Computed values

tungstenite (WS2) [P63/mmc, No. 194]
functional: r2SCAN+D4
shear modulus: 41 GPa
Young's modulus: 100 GPa
observed: WS2 (P63/mmc): Young's modulus 302.4 GPa (monolayer)

Be4MnO5 [Pmn21, No. 31]
functional: r2SCAN+U
shear modulus: 114 GPa
Young's modulus: 286 GPa

ZrMnRu4Ga4 [P4/mmm]
functional: DFT (r2SCAN)
shear modulus: 90 GPa
Young's modulus: 230 GPa

KBaFeRu3As4 [Pmm2, No. 25]
functional: DFT (r2SCAN)
shear modulus: 28 GPa
Young's modulus: 73 GPa